Simulation summary

compound & system & method & remark & result \\
\hline
bilayer of H-MoSTe (S-Mo-Te from the bottom) sliding from AbA BaB to AbA CbC stacking & sites lettered from the bottom, anions in capitals & DFT (LDA) & not checked against measurements; rough, as the gap is nearly or fully closed & change in the vacuum-to-vacuum electric potential difference, top minus bottom -90.3 mV; magnitude of ΔP_2D/2 on switching (out-of-plane dipole per unit area) 0.400 pC/m; sliding energy barrier from AbA BaB stacking 41.02 meV per unit cell; interlayer sliding barrier per unit area starting from the AbA BaB configuration 4.371 meV/Å²; activation barrier Ea along the sliding path from AbA CbC stacking 3.35 meV per unit cell; peak interlayer shear stress on sliding from AbA BaB stacking 864 MPa \\
a parallel bilayer of GaSe sliding from AbbA BccB to AbbA CaaC stacking & at +4% biaxial strain, sites lettered from the bottom, anions in capitals & HSE06-D3(BJ) on r²SCAN+rVV10 geometries & not checked against measurements & change in the vacuum-to-vacuum electric potential difference, top minus bottom 13.6 mV; magnitude of ΔP_2D/2 on switching (out-of-plane dipole per unit area) 0.060 pC/m \\